DFT results

Crystal & Symmetry & Method & Remark & Result \\
\hline
KSr2PuO5 & Immm & r2SCAN+U & - & field gradient Vzz (K) 2.34 ×10²¹ V/m²; field gradient's asymmetry (K) 0.15; quadrupole coupling size (K) 3.41 MHz; highest NQR line (K) 1.71 MHz; field gradient Vzz (Sr) 6.12 ×10²¹ V/m²; field gradient's asymmetry (Sr) 0.55 \\
V2Ni4Pt3 & C2/m & r2SCAN & - & interband ε2 (3 eV) 19; interband ε2 (5 eV) 6.1 \\
Cr1 F6 In2 Li1 & Fm-3m & r2SCAN+U shifted to the HSE06 gap & - & refractive index at long wavelengths 1.89; electronic permittivity 3.58; refractive index at 589 nm 1.95; Abbe number 19; onset of direct absorption at 1 per μm 3.56 eV; theoretical onset above band gap 0.36 eV \\
Ir1 Ti1 Zr1 & Pnma & r2SCAN & - & interband ε2 (0.5 eV) 52; interband ε2 (0.75 eV) 38; interband ε2 (1 eV) 35; interband ε2 (1.25 eV) 30; interband ε2 (1.5 eV) 24; interband ε2 (2 eV) 22 \\
ScTi3 & Pmm2 & r2SCAN & - & net moment 0.00 μB/atom \\
B1 Ca1 Ru2 Zn2 & P4/mmm & r2SCAN & metallic, and in good metals electrons carry most of the heat & electronic thermal conductivity by Wiedemann Franz at 300 K 14 W/(m K); bulk over shear modulus 2.27; longitudinal sound speed 5.33 km/s; transverse sound speed 2.81 km/s; mean sound speed 3.14 km/s; Debye temperature 373 K; minimum lattice thermal conductivity 0.97 W/(m K) \\
Ta4NiGe & P4/mcc & r2SCAN & - & nearest neighbours (Ge–Ge) 2.48 Å; nearest neighbours (Ni–Ni) 2.48 Å; nearest neighbours (Ta–Ni) 2.59 Å \\
C2 Fe1 Mn4 & C2 & r2SCAN & - & elastic constant (C46) -14.3 GPa \\
BaIn2Te4 & I4/m & r2SCAN+rVV10 & - & field gradient Vzz (Ba) 16.7 ×10²¹ V/m²; field gradient's asymmetry (Ba) 0.00; quadrupole coupling size (Ba) 95.2 MHz; highest NQR line (Ba) 47.6 MHz; field gradient Vzz (In) -0.185 ×10²¹ V/m²; field gradient's asymmetry (In) 0.00 \\
Y4AgAl & P4/mmm & r2SCAN & - & resistivity times mean free path along worst axis 78.7 ×10⁻¹⁶ Ω m² \\
Ca1 Fe1 La1 Ni1 O6 & Pc & r2SCAN+U & - & electrons per atom (filled shells, La 5d) 1.2; band centre from the Fermi level (filled shells, La 5d) -3.34 eV; electrons per atom (filled shells, La 4f) 0.2; band centre from the Fermi level (filled shells, La 4f) -2.32 eV; electrons per atom (filled shells, Ni 3d) 8.1; band centre from the Fermi level (filled shells, Ni 3d) -3.57 eV \\
Fe5 P3 Sr1 & Cmcm & r2SCAN & - & electrons per atom (filled shells, Fe 3d) 6.8; band centre from the Fermi level (filled shells, Fe 3d) -2.93 eV; electrons per atom (filled shells, P 3p) 4.1; band centre from the Fermi level (filled shells, P 3p) -4.67 eV \\